Simulation summary

crystal, case, method, remark, result
L12 Ir3Ti, "grain-boundary-free, perfectly rough surfaces (p = 0), orientationally averaged", RPBE + a Boltzmann size-effect model, not checked against measurements; its bulk resistivity comes from a calculation that missed its lab check, square-wire resistivity at 295 K (5 nm wide) 29.7 μΩ cm; square-wire resistivity at 295 K (10 nm wide) 21.5 μΩ cm; square-wire resistivity at 295 K (20 nm wide) 17.4 μΩ cm; square-wire resistivity at 295 K (50 nm wide) 15.0 μΩ cm
alpha-quartz O2Si, "(Zr(Si) + C(Si)) complex, charge 0, C1 symmetry, local vibrational mode: the 4th highest of 5, in a phonon gap", r²SCAN, the structure may be metastable in r2SCAN, "share of the mode's kinetic energy (on the defect's C) 0.24; share of the mode's kinetic energy (on an O 1.39 Å from the defect's C, the higher in share of 2 such) 0.23; share of the mode's kinetic energy (on a nearby Si, the highest in share of 3 such) 0.16; share of the mode's kinetic energy (on an O 1.39 Å from the defect's C, the lower in share of 2 such) 0.13; share of the mode's kinetic energy (on an O 1.42 Å from the defect's C) 0.08; share of the mode's kinetic energy (on a nearby Si, the 2nd highest in share of 3 such) 0.04"